Formula, Symmetry, System, Method, Remark, Result
cubic ordered In0.75Ga0.25As, P-43m, "neutral In vacancy defect (VIn), supercell size: 32 atoms", GGA-PBE, -, mean outward shift of the defect site's first shell of neighbours -0.318 Å; largest shift of a host atom 0.338 Å
orthorhombic ordered Ta0.5Nb0.5N, Imm2, "Zr-for-Ta substitution (ZrTa), substitution level 1/9", GGA-PBE, -, substitution energy -0.2 eV
Ru, -, "slab model of the (10-10) surface, t ≈ 9 Å, outermost Ru atoms replaced with Pd", GGA-PBE, -, density of states within about 0.2 eV of the Fermi level 1.214 states/eV per atom
tetragonal ordered Ta0.5Nb0.5C, P4/mmm, -, GGA-PBE, doubtful: it includes the strain energy of another functional's geometry, energy of mixing from TaC and NbC in the Fm-3m structure -3.151 meV/atom